{"formula": "dolomite-type SrSn(BO3)2", "sg": "R-3", "xc": "DFT-r2SCAN", "Fröhlich α (electrons)": 3.00, "electron polaron stabilization energy [meV]": 173, "polaron mass for electrons [m₀]": 1.2, "Fröhlich α (holes)": 7.12, "effective LO phonon energy ħω_LO [meV]": 56}
{"formula": "tetragonal C12A7", "sg": "I-4", "xc": "DFT-r2SCAN", "Fröhlich α (electrons)": 4.71, "electron polaron stabilization energy [meV]": 192, "polaron mass for electrons [m₀]": 1.8, "Fröhlich α (holes)": 48.3, "effective LO phonon energy ħω_LO [meV]": 38}
{"formula": "triclinic CuC3N3H4Cl", "sg": "P-1", "xc": "r2SCAN+rVV10 and r2SCAN", "Fröhlich α (electrons)": 3.48, "electron polaron stabilization energy [meV]": 89, "polaron mass for electrons [m₀]": 7.1, "Fröhlich α (holes)": 5.53, "effective LO phonon energy ħω_LO [meV]": 24}
{"formula": "orthorhombic ordered ZnSn0.5Si0.5N2", "sg": "Pmn21", "xc": "DFT-r2SCAN", "Fröhlich α (electrons)": 0.517, "electron polaron stabilization energy [meV]": 42, "polaron mass for electrons [m₀]": 0.25, "Fröhlich α (holes)": 1.42, "Eb (hole polaron) [meV]": 117, "effective mass of the hole polaron [m₀]": 1.9}
{"formula": "β-Li3PO4", "sg": "Pmn21", "xc": "DFT-r2SCAN", "Fröhlich α (electrons)": 2.14, "electron polaron stabilization energy [meV]": 205, "polaron mass for electrons [m₀]": 0.94, "Fröhlich α (holes)": 5.28, "Eb (hole polaron) [meV]": 532, "effective mass of the hole polaron [m₀]": 18}
{"formula": "tetragonal ordered Mg0.25Cd0.5Zn0.25Te", "sg": "I-4", "xc": "r2SCAN+rVV10 and r2SCAN", "Fröhlich α (electrons)": 0.371, "electron polaron stabilization energy [meV]": 8.7, "polaron mass for electrons [m₀]": 0.14, "Fröhlich α (holes)": 0.811, "Eb (hole polaron) [meV]": 19, "effective mass of the hole polaron [m₀]": 0.84}
{"formula": "orthorhombic-I hafnia", "xc": "DFT-r2SCAN", "Fröhlich α (electrons)": 2.49, "electron polaron stabilization energy [meV]": 202, "polaron mass for electrons [m₀]": 2.2, "effective LO phonon energy ħω_LO [meV]": 78}
{"formula": "pseudowollastonite-type strontium germanate", "sg": "C2/c", "xc": "DFT-r2SCAN", "Fröhlich α (electrons)": 2.55, "electron polaron stabilization energy [meV]": 133, "polaron mass for electrons [m₀]": 0.75, "effective LO phonon energy ħω_LO [meV]": 50}